We ran PBE on TiW5 (Cmmm) and found that its density of states within about 0.2 eV of the Fermi level is 0.489 states/eV per atom.

We ran LDA on a (0 0 1)-oriented ScZr2C3 surface (I4/mmm, tetragonal) (d_slab = 20.8 Å) and found that its density of states within about 0.2 eV of the Fermi level is 0.400 states/eV per atom.

We ran PBE on a (1 1 0)-oriented nickel surface (Fm-3m, cubic) (d_slab = 4.9 Å) and found that its density of states within about 0.2 eV of the Fermi level is 2.046 states/eV per atom, its spin polarisation near the Fermi level is -84.11 % and its largest spin moment on one atom is 0.734 μB.

We ran PBE on a (1 0 1)-oriented PdPb2 surface (I4/mcm, tetragonal) (d_slab = 11.3 Å) and found that its density of states within about 0.2 eV of the Fermi level is 0.520 states/eV per atom.

We ran PBEsol on a (0001)-oriented MnCo2 surface (P-3m1, trigonal) (d_slab = 17.6 Å) (remark: doubtful) and found that its density of states within about 0.2 eV of the Fermi level is 1.566 states/eV per atom.

When the (11-20) surface of AlNbN2 (R-3m) (8.7 Å film) is calculated with LDA, the density of states within about 0.2 eV of the Fermi level is 0.206 states/eV per atom.

We ran PBE on a (0 1 0)-oriented ordered NbAs0.5P0.5 surface (Imm2, orthorhombic) (d_slab = 6.8 Å) and found that its density of states within about 0.2 eV of the Fermi level is 0.562 states/eV per atom.

When a (11-20)-oriented WC-type niobium(III) nitride surface (P-6m2, hexagonal) (d_slab = 7.4 Å) is calculated with r²SCAN, the density of states within about 0.2 eV of the Fermi level is 0.515 states/eV per atom.

When PdNiSi4 (R-3m, rhombohedral) is calculated with PBE, the density of states within about 0.2 eV of the Fermi level is 0.331 states/eV per atom.

We ran PBE on a (1 1 0)-oriented TiHfCN surface (P4/mmm, tetragonal) (d_slab = 4.4 Å) and found that its density of states within about 0.2 eV of the Fermi level is 0.351 states/eV per atom.

When a nanosheet of vanadium oxymonochloride (Pmmn, orthorhombic) (2-layer) is calculated with RPBE, the density of states within about 0.2 eV of the Fermi level is 0.761 states/eV per atom, the spin polarisation near the Fermi level is 100 % and the largest spin moment on one atom is 1.511 μB.

We ran PBE on zinc blende indium monobismuthide (remark: doubtful) and found that its density of states within about 0.2 eV of the Fermi level is 0.091 states/eV per atom.

We ran LDA on PdNi (R-3m, rhombohedral) and found that its density of states within about 0.2 eV of the Fermi level is 1.761 states/eV per atom, its mean Fermi velocity is 2.678 10⁵ m/s, its spin polarisation near the Fermi level is -73.99 % and its largest spin moment on one atom is 0.790 μB.

We ran PBEsol on TiNbRu2 (P4/mmm, tetragonal) and found that its density of states within about 0.2 eV of the Fermi level is 0.752 states/eV per atom and its mean Fermi velocity is 3.540 10⁵ m/s.

When a (1 1 0)-oriented Mn2FeNi surface (P4/mmm, tetragonal) (d_slab = 8.0 Å) is calculated with r²SCAN, the density of states within about 0.2 eV of the Fermi level is 0.694 states/eV per atom, the spin polarisation near the Fermi level is -37.07 % and the largest spin moment on one atom is 3.797 μB.

When niobium hemicarbide (P-3m1, trigonal) is calculated with PBE, the density of states within about 0.2 eV of the Fermi level is 0.459 states/eV per atom and the mean Fermi velocity is 2.972 10⁵ m/s.

We ran PBEsol on RhSi (P21/c) and found that its density of states within about 0.2 eV of the Fermi level is 0.097 states/eV per atom.

When a (0 0 1)-oriented rock salt lutetium monobismuthide surface (Fm-3m, cubic) (d_slab = 15.3 Å) is calculated with WC, the density of states within about 0.2 eV of the Fermi level is 0.154 states/eV per atom.

We ran r²SCAN on a (0 0 1)-oriented platinum surface (Fm-3m, cubic) (d_slab = 4.0 Å) and found that its density of states within about 0.2 eV of the Fermi level is 1.864 states/eV per atom.

When a (0 1 0)-oriented ordered Hf0.5ZrTi0.5N surface (Amm2, orthorhombic) (d_slab = 3.8 Å) is calculated with PBEsol, the density of states within about 0.2 eV of the Fermi level is 0.903 states/eV per atom.

When a (1 0 1)-oriented Ni3Zn2Al surface (P4/mmm, tetragonal) (d_slab = 5.3 Å) is calculated with PBE, the density of states within about 0.2 eV of the Fermi level is 0.535 states/eV per atom.

We ran PBE on the (001) surface of WGeSi (Cmcm) (9.3 Å film) and found that its density of states within about 0.2 eV of the Fermi level is 0.642 states/eV per atom.

When a (0001)-oriented hcp titanium surface (d_slab = 13.9 Å) is calculated with r²SCAN, the density of states within about 0.2 eV of the Fermi level is 1.362 states/eV per atom.

We ran RPBE on a (110)-oriented slab of NaBi (approximately 12 Å thick, {100} in cubic notation, with silver replacing the outermost sodium) (remark: doubtful) and found that its density of states within about 0.2 eV of the Fermi level is 0.539 states/eV per atom.

We ran optB86b-vdW on NiPdGe2 (Pmn21) and found that its density of states within about 0.2 eV of the Fermi level is 0.289 states/eV per atom.

When the (110) surface of Ga2Cu (Fm-3m) (10.2 Å film) is calculated with PBEsol, the density of states within about 0.2 eV of the Fermi level is 0.329 states/eV per atom.

When the (110) surface of Ti2CuAl (Pmmm) (9.2 Å film) is calculated with PBEsol, the density of states within about 0.2 eV of the Fermi level is 1.083 states/eV per atom.

When Fe3NiB2 (Fmm2, orthorhombic) is calculated with PBEsol (remark: doubtful), the density of states within about 0.2 eV of the Fermi level is 0.669 states/eV per atom.

When Ni2In3 (P-3m1, trigonal) is calculated with PBEsol, the density of states within about 0.2 eV of the Fermi level is 0.337 states/eV per atom.

When PtPdS4 (P2/m, monoclinic) is calculated with LDA, the density of states within about 0.2 eV of the Fermi level is 0.241 states/eV per atom.

We ran r²SCAN on a (1 0 0)-oriented Ba3LaAs2 surface (Immm, orthorhombic) (d_slab = 9.3 Å) (remark: doubtful) and found that its density of states within about 0.2 eV of the Fermi level is 0.654 states/eV per atom.

When a (1 1 0)-oriented B2 TiRu surface (Pm-3m, cubic) (d_slab = 8.7 Å) is calculated with r²SCAN, the density of states within about 0.2 eV of the Fermi level is 0.636 states/eV per atom.